DFT results

Sr2EuTaO6 (space group R-3) was studied in r²SCAN, where its D_calc equals 6.91 g/cc, its decomposition energy ΔEd (compound minus competing phases) equals 11 meV atom⁻¹ and its cohesive energy Ec equals 6.33 eV/atom.